Calculated properties

compound, case, functional, remark, result
isolated system of one neutral potassium atom and one neutral rhenium atom, for the lowest-energy unrestricted determinant found, scalar-relativistic CCSD(T), unlike r2SCAN's, N↑ − N↓ at 0.9 Å separation 0.00; N↑ − N↓ at 1.5 Å separation 2; N↑ − N↓ at 1.6 Å separation 2; N↑ − N↓ at 1.8 Å separation 2
an isolated pair of neutral Na and Ca atoms, "lowest electronic state found, spin-unrestricted", scalar-relativistic MP2, unlike r2SCAN's, N↑ − N↓ at 0.45 Å separation 3; N↑ − N↓ at 0.7 Å separation 1
isolated system of one neutral sodium atom and one neutral phosphorus atom, for the lowest-energy unrestricted determinant found, scalar-relativistic r2SCAN, -, N↑ − N↓ at 1.1 Å separation 0.00; N↑ − N↓ at 1.2 Å separation 0.00; N↑ − N↓ at 1.3 Å separation 0.00; N↑ − N↓ at 1.4 Å separation 0.00; N↑ − N↓ at 1.5 Å separation 0.00; N↑ − N↓ at 1.6 Å separation 2
isolated system of one neutral helium atom and one neutral thallium atom, for the lowest-energy unrestricted determinant found, scalar-relativistic LDA, unlike r2SCAN's, N↑ − N↓ at 0.4 Å separation 1; N↑ − N↓ at 0.45 Å separation 1; N↑ − N↓ at 0.5 Å separation 1; N↑ − N↓ at 0.6 Å separation 1
an isolated pair of neutral S and Mo atoms, "lowest electronic state found, spin-unrestricted", scalar-relativistic LDA, unlike r2SCAN's, N↑ − N↓ at 0.9 Å separation 0.00; N↑ − N↓ at 1.4 Å separation 2; N↑ − N↓ at 1.5 Å separation 2; N↑ − N↓ at 1.6 Å separation 2; N↑ − N↓ at 1.8 Å separation 2
isolated system of one neutral manganese atom and one neutral indium atom, for the lowest-energy unrestricted determinant found, scalar-relativistic Hartree-Fock, unlike r2SCAN's, N↑ − N↓ at 0.3 Å separation 0.00; N↑ − N↓ at 0.5 Å separation 2; N↑ − N↓ at 0.6 Å separation 2; N↑ − N↓ at 0.7 Å separation 2; N↑ − N↓ at 0.9 Å separation 2; N↑ − N↓ at 1.1 Å separation 6
isolated system of one neutral chromium atom and one neutral tin atom, for the lowest-energy unrestricted determinant found, scalar-relativistic LDA, unlike r2SCAN's, N↑ − N↓ at 1.3 Å separation 2; N↑ − N↓ at 1.4 Å separation 2
isolated system of one neutral krypton atom and one neutral molybdenum atom, for the lowest-energy unrestricted determinant found, scalar-relativistic Hartree-Fock, unlike r2SCAN's, N↑ − N↓ at 0.3 Å separation 0.00; N↑ − N↓ at 1.1 Å separation 4; N↑ − N↓ at 1.2 Å separation 4; N↑ − N↓ at 1.3 Å separation 4; N↑ − N↓ at 1.8 Å separation 6; N↑ − N↓ at 2 Å separation 6
isolated system of one neutral palladium atom and one neutral thallium atom, for the lowest-energy unrestricted determinant found, scalar-relativistic Hartree-Fock, unlike r2SCAN's, N↑ − N↓ at 0.5 Å separation 3; N↑ − N↓ at 1.3 Å separation 3
an isolated pair of neutral F and Xe atoms, "lowest electronic state found, spin-unrestricted", scalar-relativistic r2SCAN, -, N↑ − N↓ at 0.5 Å separation 1; N↑ − N↓ at 0.6 Å separation 1; N↑ − N↓ at 0.7 Å separation 1; N↑ − N↓ at 0.8 Å separation 1; N↑ − N↓ at 0.9 Å separation 1; N↑ − N↓ at 1 Å separation 1
isolated system of one neutral vanadium atom and one neutral bromine atom, for the lowest-energy unrestricted determinant found, scalar-relativistic PBE0, unlike r2SCAN's, N↑ − N↓ at 1.2 Å separation 2; N↑ − N↓ at 1.3 Å separation 2; N↑ − N↓ at 1.4 Å separation 2; N↑ − N↓ at 1.5 Å separation 2
isolated system of one neutral neon atom and one neutral bismuth atom, for the lowest-energy unrestricted determinant found, scalar-relativistic r2SCAN, -, N↑ − N↓ at 3.25 Å separation 3; N↑ − N↓ at 3.5 Å separation 3